Calculated properties

C54 TiSi2 [Fddd] was studied in LDA, where its mean density of states in a window of roughly ±0.4 eV centred on EF equals 0.370 states/eV per atom.
La2Cu3GaGe4 [P-4m2] was studied in PBEsol, where its mean density of states in a window of roughly ±0.4 eV centred on EF equals 0.275 states/eV per atom.
A neutral gold-site vacancy in tetragonal Ga2ZnAuSr [I-4m2] (25-atom host supercell) was studied in PBEsol, where its mean density of states in a window of roughly ±0.4 eV centred on EF equals 0.447 states/eV per atom.
monoclinic Ga2AuZnMgSr [C2/m] was studied in BEEF-vdW, where its mean density of states in a window of roughly ±0.4 eV centred on EF equals 0.369 states/eV per atom.
Within HSE06, cubic Al3FeBa [Pm-3m] is found to have a mean density of states in a window of roughly ±0.4 eV centred on EF of 0.290 states/eV per atom.
Carbon replacing nitrogen (site 1 of 8) in trigonal Cr3W5N8 [P3m1] (with 12.5% carbon) was studied in r2SCAN, where its mean density of states in a window of roughly ±0.4 eV centred on EF equals 0.429 states/eV per atom, its spin polarisation near the Fermi level equals 10.67 %, its total magnetization of the cell equals 5.695 μB and its maximum atom-resolved spin moment equals 1.817 μB.
BaUTe4 [C2/m] was studied in PBEsol, where its mean density of states in a window of roughly ±0.4 eV centred on EF equals 1.190 states/eV per atom and its spin polarisation near the Fermi level equals 86.55 %.
Within PBEsol, hafnium replacing molybdenum (site 1 of 2) in trigonal MoN [P31c] (1 out of 24) is found to have a mean density of states in a window of roughly ±0.4 eV centred on EF of 0.416 states/eV per atom.
Within optB86b-vdW, cadmium replacing palladium in tetragonal Cu2PdHf2 [P4/mbm] (1 out of 6) is found to have a mean density of states in a window of roughly ±0.4 eV centred on EF of 0.806 states/eV per atom.
Within r2SCAN, neutral interstitial boron in hexagonal Al9Fe2Ba [P6/mmm] (24-atom host supercell) is found to have a mean density of states in a window of roughly ±0.4 eV centred on EF of 0.340 states/eV per atom.
Within r2SCAN, tetragonal Ti5Te4 [I4/m] is found to have a mean density of states in a window of roughly ±0.4 eV centred on EF of 0.852 states/eV per atom.
Within r2SCAN, tetragonal La4Sb3Bi [I4/mmm] (remark: doubtful: the average over energy may be far from the value at the Fermi level itself, and can even change the other way) is found to have a mean density of states in a window of roughly ±0.4 eV centred on EF of 0.123 states/eV per atom.
Within vdW-DF3-opt2, hexagonal Ti4GeC2Bi [P-6m2] is found to have a mean density of states in a window of roughly ±0.4 eV centred on EF of 0.614 states/eV per atom.
Within PBEsol, a neutral nickel-site vacancy (site 3 of 3) in monoclinic Ni2Pt3Co [C2/m] (36-atom host supercell) is found to have a mean density of states in a window of roughly ±0.4 eV centred on EF of 1.323 states/eV per atom, a spin polarisation near the Fermi level of -34.76 % and a maximum atom-resolved spin moment of 1.997 μB.
Strontium replacing calcium (6-fold site) in hexagonal Ir3Ca5O12 [P-62m] (1 out of 10) was studied in PBEsol, where its mean density of states in a window of roughly ±0.4 eV centred on EF equals 0.528 states/eV per atom.
Within r2SCAN, copper replacing cobalt (site 3 of 5) in rhombohedral NiPt2Co5 [R3m] (with 20% copper) is found to have a mean density of states in a window of roughly ±0.4 eV centred on EF of 0.888 states/eV per atom, a spin polarisation near the Fermi level of -63.56 %, a total magnetization of the cell of 8.848 μB and a maximum atom-resolved spin moment of 2.088 μB.
Within HSE06, Hf4Sb2AsP [P-3m1] (remark: doubtful) is found to have a mean density of states in a window of roughly ±0.4 eV centred on EF of 0.199 states/eV per atom.
BaPd5Ga2 [Immm] was studied in SOGGA, where its mean density of states in a window of roughly ±0.4 eV centred on EF equals 0.321 states/eV per atom.
Within PBEsol, iridium replacing ruthenium in cubic InRuNb6 [Pm-3] (1 out of 4) is found to have a mean density of states in a window of roughly ±0.4 eV centred on EF of 0.817 states/eV per atom.
A neutral iridium-site vacancy in tetragonal IrTaSr [P4/nmm] (24-atom host supercell) was studied in OFR2, where its mean density of states in a window of roughly ±0.4 eV centred on EF equals 0.786 states/eV per atom.
Within r2SCAN, orthorhombic NiCoYbSi2 [F222] (remark: doubtful) is found to have a mean density of states in a window of roughly ±0.4 eV centred on EF of 0.459 states/eV per atom and a mixing enthalpy with respect to I4/mmm YbNi2Si2 and I4/mmm YbCo2Si2 of 4.810 meV/atom.
Within r²SCAN-L, monoclinic Sc2MgBr6 [C2/m] is found to have a mean density of states in a window of roughly ±0.4 eV centred on EF of 0.513 states/eV per atom.
Within r²SCAN+D3(BJ), a neutral germanium-on-rhodium antisite (site 3 of 3) in orthorhombic Rh5Sc6Ge [Immm] (24-atom host supercell) is found to have a mean density of states in a window of roughly ±0.4 eV centred on EF of 0.503 states/eV per atom.
Sc substituting for Zr in MgZrRhCu [F-43m] (1 in 8) was studied in r2SCAN, where its mean density of states in a window of roughly ±0.4 eV centred on EF equals 0.647 states/eV per atom.